Calculated properties

Mo7Cs2O22 [C2/c, monoclinic] was studied in DFT (r2SCAN), where its convex hull distance ΔE_hull equals 4 meV per atom, its energy of cohesion equals 5.47 eV atom⁻¹ and its theoretical density equals 4.37 g/cc.

KFe2Al3Si2O12H2 [P1, triclinic] was studied in r²SCAN+U, where its density-of-states mass of conduction electrons equals 0.68 mₑ, its conduction-band effective DOS at 300 K equals 1.4e+19 cm^-3, its energy separation to the next conduction band of the same spin equals 0.12 eV, its valence-band density-of-states effective mass equals 27 mₑ, its 300 K effective density of valence-band states NV equals 3.4e+21 cm^-3 and its separation of the two highest valence bands in the VBM spin channel equals 0.04 eV.

Within DFT (r2SCAN), indium oxyfluoride [Pbcm, orthorhombic] is found to have a me* along c of 0.26 mₑ, an effective electron mass in the b direction of 0.27 mₑ and an electron mass parallel to the a-axis of 0.29 mₑ.

Ca2Sn3 [Cmce] was studied in DFT (r2SCAN), where its volume-normalised absorption cross-section of a small spherical particle in water over 400–700 nm equals 13 μm²/μm³ and its volume-normalised absorption cross-section of a small spherical particle in water over 700–1350 nm equals 4.0 μm²/μm³.

PdMgSr [Pnma, orthorhombic] was studied in DFT (r2SCAN), where its C44 equals 31.2 GPa, its C55 equals 18.5 GPa and its C66 equals 25.4 GPa.

Ag3LaCa [Cmcm, orthorhombic] was studied in DFT (r2SCAN), where its formation energy from the elements equals -0.28 eV atom⁻¹.

ZrSc3Ge2C2 [P3m1, trigonal] was studied in DFT (r2SCAN), where its compression modulus equals 120 GPa.

Within DFT (r2SCAN), Al7Ag2YLa2 [R-3m, rhombohedral] is found to have a formation energy from the elements of -0.46 eV atom⁻¹.

CeFeSi-type TiTbGe was studied in DFT (r2SCAN), where its ε2 at 3 eV excluding the intraband (Drude) term equals 12 and its ε2 at 5 eV excluding the intraband (Drude) term equals 8.4.

Ta4Mn3Fe [Pmmm] was studied in DFT (r2SCAN), where its computed electronic band gap Eg with SOC included equals 0.00 eV.

Ga4Ir3RhLa2 [P-4m2, tetragonal] was studied in DFT (r2SCAN), where its ε2 at 0.5 eV excluding the intraband (Drude) term equals 45, its ε2 at 0.75 eV excluding the intraband (Drude) term equals 43, its ε2 at 1 eV excluding the intraband (Drude) term equals 33, its ε2 at 1.25 eV excluding the intraband (Drude) term equals 26, its ε2 at 1.5 eV excluding the intraband (Drude) term equals 30 and its ε2 at 2 eV excluding the intraband (Drude) term equals 20.

Within DFT (r2SCAN), ZnCo2Sc6 [Immm, orthorhombic] is found to have a formation energy from the elements of -0.20 eV atom⁻¹.

Within DFT (r2SCAN), In4Ir2Y5 [Pbam, orthorhombic] is found to have a mean Bader atomic volume of yttrium of 16.7 Å^3, a mean Bader atomic volume of iridium of 28.6 Å^3 and a mean Bader atomic volume of indium of 31.2 Å^3.

Within DFT (r2SCAN), InVO4 [Pnc2] is found to have a convex hull distance ΔE_hull of 60 meV per atom, an energy of cohesion of 5.29 eV atom⁻¹ and a theoretical density of 5.58 g/cc. Measurements on InVO4 (phase not stated) find a density of 4.61 g/cm³ (crystalline phase).

Within DFT (r2SCAN), CsNpOsO6 [Imma] is found to have a 5d orbital population per Os atom (occupied states) of 5.2, a VBM-referenced center of mass of the occupied Os 5d partial DOS of -4.66 eV, a 2p orbital population per O atom (occupied states) of 4.7 and a VBM-referenced center of mass of the occupied O 2p partial DOS of -3.84 eV.

Within hybrid DFT (HSE06), CsCeIn2Br6 [R3] is found to have a computed band-gap energy of 3.65 eV.